r2SCAN with HSE06 band edges gives Ga substituting for Ge (GaGe) in rhombohedral K2Ge(IO3)6 in R-3, #148 (in equilibrium with the phases into which the crystal would decompose) a ΔEf(q = +2) with the Fermi energy at the VBM of -0.58 eV. r2SCAN gives monoclinic FeIr2 intermetallic in C2/m, #12 an iron electric field gradient (EFG) asymmetry parameter of 0.84. r2SCAN gives the 197Au Mössbauer effect in hexagonal Ti4AuC2Sb in P-6m2, #187 a gold quadrupole splitting Δ of -3.75 mm/s, an EFG Vzz (Au) of -35.4 ×10²¹ V/m² and a gold electric field gradient (EFG) asymmetry parameter of 0.00. r2SCAN gives the 197Au Mössbauer spectrum of La6RuAu2 in P21/c a gold quadrupole splitting Δ of 1.52 mm/s, an EFG Vzz (Au) of 12.5 ×10²¹ V/m² and a gold electric field gradient (EFG) asymmetry parameter of 0.99. r2SCAN with spin–orbit coupling gives MoCrIr6 in P-6m2 a magnetic anisotropy constant K of -5.42 MJ/m³ and a magnetic anisotropy energy (MAE) of -3.8 meV per magnetic atom. r2SCAN with spin–orbit coupling predicts that tetragonal scandium rhodium gallium boride Sc2Rh5GaB2 in P4/mbm, #127 (remark: The undoped crystal's own electrons and holes change the coefficient by 10 μV/K or more up to 10²¹ per cm³ at 300 K, up to 10²¹ at 600 K and up to 10²¹ at 900 K, and the second set's often at heavier doping and lower temperature too. Those values hang on the overlap, and on giving electrons and holes the same relaxation time. r2SCAN can close a real gap) has an intrinsic Seebeck coefficient along the a axis at room temperature of 38 μV K⁻¹. r2SCAN+rVV10 gives monoclinic CaGeTe2 in Pm, #6 a calculated Eg^SOC of 0.92 eV and a calculated direct band gap with SOC of 1.01 eV. r2SCAN with spin–orbit coupling gives tetragonal Rb2MnF4 (rubidium tetrafluoromanganate(II)) in I4/mmm, #139 a μ_orb of Mn (spins ∥ c) of 0.002 μ_B and a Mn orbital moment for magnetization along [110] of 0.002 μ_B. r2SCAN gives the 197Au Mössbauer effect in tetragonal lanthanum palladium gold arsenide La2Pd3AuAs4 in P-4m2, #115 a gold quadrupole splitting Δ of -0.12 mm/s, an EFG Vzz (Au) of -1.09 ×10²¹ V/m² and a gold electric field gradient (EFG) asymmetry parameter of 0.00. HSE06 gives triclinic calcium cobalt ruthenium oxide Ca2CoRuO6 in P-1, #2 a calculated band gap of 2.2 eV. r2SCAN+rVV10 gives orthorhombic barium gold tin sulfide BaAu2SnS4 in C2221, #20 an rms vibrational amplitude of Sn in the a direction at 298 K of 0.096 Å, a root-mean-square displacement of tin atoms along b at 298 K of 0.121 Å, a square root of the c-axis mean-square displacement (MSD) of Sn at 298 K of 0.123 Å, an rms vibrational amplitude of S in the a direction at 298 K of 0.113 Å, a root-mean-square displacement of sulfur atoms along b at 298 K of 0.129 Å and a square root of the c-axis mean-square displacement (MSD) of S at 298 K of 0.126 Å. HSE06 with spin–orbit coupling gives monoclinic CuAs3O8 in C2/m, #12 an intrinsic conductivity per unit relaxation time (σ/τ) along the best-conducting principal axis at T = 600 K of 0.0023 ×10¹⁸ per Ω m s, an intrinsic conductivity per unit relaxation time (σ/τ) along the best-conducting principal axis at T = 900 K of 0.084 ×10¹⁸ per Ω m s, a second-largest principal value of intrinsic σ/τ at 600 K of 0.0014 ×10¹⁸ per Ω m s, a second-largest principal value of intrinsic σ/τ at 900 K of 0.048 ×10¹⁸ per Ω m s, an undoped electrical conductivity normalised by relaxation time τ (third principal axis, 600 K) of 0.00075 ×10¹⁸ per Ω m s and an undoped electrical conductivity normalised by relaxation time τ (third principal axis, 900 K) of 0.026 ×10¹⁸ per Ω m s. r2SCAN with spin–orbit coupling predicts that CrCoRu in P21/m has a Cr orbital moment for magnetization along [104] of -0.006 μ_B, a Ru orbital moment for magnetization along [104] of 0.035 μ_B and an orbital magnetic moment of ruthenium with spins along the b axis of 0.033 μ_B. r2SCAN with spin–orbit coupling predicts that cubic strontium gallium ruthenium oxide Sr2GaRuO6 in Fm-3m, #225 has a μ_orb of Ru (spins ∥ c) of -0.021 μ_B and an orbital moment of Ru for a-axis magnetisation of -0.019 μ_B. r2SCAN predicts that Ca2PtAl3 in R-3m has an EFG Vzz (Pt) of 0.84 ×10²¹ V/m² and a platinum electric field gradient (EFG) asymmetry parameter of 0.00. r2SCAN predicts that orthorhombic NiRhIr intermetallic in Imm2, #44 has an EFG Vzz (Ir) of -6.78 ×10²¹ V/m², an iridium electric field gradient (EFG) asymmetry parameter of 0.16, a magnitude of CQ(Ir) of 134 MHz and a position of the highest-frequency peak in the iridium NQR spectrum of 67.1 MHz. HSE06 gives a Te vacancy (VTe) in rhombohedral GST124 (site 6c at 0 0 0.13) (remark: further charges may be stable) a (2+/0) level relative to the valence band maximum of 0.26 eV and a (2+/0) level's depth below the conduction band minimum of 0.33 eV. r2SCAN predicts that monoclinic lithium manganese oxide Li3Mn4O8 in C2/m, #12 has a Curie–Weiss temperature of -204 K. r2SCAN+rVV10 shifted to the HSE06 gap gives monoclinic C18H12Cl4 in P21/c, #14 an ideal solar cell efficiency η (thickness L = 0.5 μm, direct absorption) of 11.6 %. r2SCAN+rVV10 predicts that monoclinic Sr(H2PO2)2 (strontium hypophosphite) in C2/c, #15 (at 300 K) has a median phonon group velocity (heat-carrying modes, κ_max direction) of 2.3 km/s and a median lifetime of phonons carrying heat along the best-conducting direction of 7.0 ps. r2SCAN predicts that CaCe2RhPt2Pb3 in Amm2 has an EFG Vzz (Ca) of -0.47 ×10²¹ V/m², a calcium electric field gradient (EFG) asymmetry parameter of 0.71, a magnitude of CQ(Ca) of 0.467 MHz, a position of the highest-frequency peak in the calcium NQR spectrum of 0.095 MHz and a rhodium electric field gradient (EFG) asymmetry parameter of 0.21. r2SCAN predicts that the 197Au Mössbauer effect in tetragonal barium magnesium gold germanide Ba2Mg4AuGe3 in P-4m2, #115 has a gold quadrupole splitting Δ of 3.65 mm/s, an EFG Vzz (Au) of 34.4 ×10²¹ V/m² and a gold electric field gradient (EFG) asymmetry parameter of 0.00. r2SCAN+rVV10 gives triclinic MnP2S8 in P-1, #2 a hole effective mass at 23 degrees from the direction perpendicular to the bc plane of 1.2 mₑ, a mh* at 20° from [10−1] of 1.6 mₑ and an effective hole mass along a direction 12 degrees from the crystallographic b axis of 7.2 mₑ. r2SCAN with HSE06 band edges gives Ti substituting for Al (TiAl) in rhombohedral gallium aluminum fluoride GaAlF6 in R-3, #148 (in the growth that favours it most) a ΔEf(q = +1) with the Fermi energy at the VBM of -5.40 eV, a ΔEf(q = 0) with the Fermi energy at the VBM of 0.24 eV and a ΔEf(q = -1) with the Fermi energy at the VBM of 8.90 eV. r2SCAN with spin–orbit coupling predicts that Fe3Ni12Si in P4/mmm has a magnetic anisotropy constant K of -0.063 MJ/m³ and a magnetic anisotropy energy (MAE) of -0.0048 meV per magnetic atom. r2SCAN gives rhombohedral HoAu3Al7 intermetallic in R-3c, #167 an EFG Vzz (Au) of -6.02 ×10²¹ V/m², a gold electric field gradient (EFG) asymmetry parameter of 0.85, a magnitude of CQ(Au) of 79.7 MHz and a position of the highest-frequency peak in the gold NQR spectrum of 44.4 MHz. r2SCAN+rVV10 predicts that orthorhombic Ag2HgSnTe2S2 in Fmm2, #42 has an EFG Vzz (Hg) of -10.5 ×10²¹ V/m², a mercury electric field gradient (EFG) asymmetry parameter of 0.71, a magnitude of CQ(Hg) of 98.4 MHz and a position of the highest-frequency peak in the mercury NQR spectrum of 53.2 MHz. r2SCAN with spin–orbit coupling gives trigonal barium strontium osmium oxide Ba3SrOs2O9 in P-3m1, #164 a magnetic anisotropy constant K of 4.53 MJ/m³ and a magnetic anisotropy energy (MAE) of 3.1 meV per magnetic atom. r2SCAN gives a neutral Ta vacancy (Vac_Ta) in TaV2 Laves phase in Fd-3m, #227 (Ta-rich) (remark: ends as V on Ta's site beside a vacancy of V) a ΔEf of 3.3 eV. r2SCAN with spin–orbit coupling gives free holes in monoclinic K6Si2O7 in P21/c, #14 (remark: The holes are so heavy that they may hop rather than move in bands, which the calculation assumes) a highest power factor normalised by the relaxation time at room temperature of 6.1 ×10¹⁰ W/(m K² s), a highest power factor normalised by the relaxation time at 600 K of 5.0 ×10¹⁰ W/(m K² s) and a highest power factor normalised by the relaxation time at 900 K of 4.0 ×10¹⁰ W/(m K² s). r2SCAN+rVV10 with HSE06 band edges predicts that BiOF(001) on tetragonal BaTiO3(100) (remark: this method missed its lab check) has a conduction band offset Ec(BiOF) − Ec(BaTiO3) of -0.28 eV. r2SCAN with spin–orbit coupling predicts that tetragonal ZrMnPd6 intermetallic in P4/mmm, #123 has a μ_orb of Mn (spins ∥ c) of 0.013 μ_B and an orbital moment of Mn for a-axis magnetisation of 0.013 μ_B.